When the (103) surface of KCu2Se2 (I4/mmm) is calculated with PBE, the work function is 4.40 eV.
When the (11-20) surface of Si3BC3P (P3m1) is calculated with r2SCAN, the work function is 4.99 eV.
We ran r²SCAN+rVV10 on the (001) tetragonal Ba2Ru3ZnP4 surface (P42/mcm) and found that its work function is 1.76 eV.
When the (0001) hexagonal K2Pt3Tl5 surface (P6/mmm) is calculated with r2SCAN, the work function is 1.50 eV.
When the (102) surface of IrPtGe (Pnma) is calculated with r2SCAN, the work function is 4.91 eV.
We ran r2SCAN on the (100) tetragonal ScCu3 surface (I4/mmm) and found that its work function is 3.72 eV.
We ran PBE on the (10-10) hexagonal ThB2 surface (P6/mmm) and found that its work function is 2.76 eV.
We ran PBE on the (100) cubic CaAuBi surface and found that its work function is 3.71 eV.